First-principles data

At the r2SCAN level, Y2GaSn2 (space group C2/m) shows an Y-4d N(EF) per eV per Y atom of 0.49, a Ga-4s N(EF) per eV per Ga atom of 0.009, a Ga-4p N(EF) per eV per Ga atom of 0.10, a Sn-5s N(EF) per eV per Sn atom of 0.014 and a Sn-5p N(EF) per eV per Sn atom of 0.17.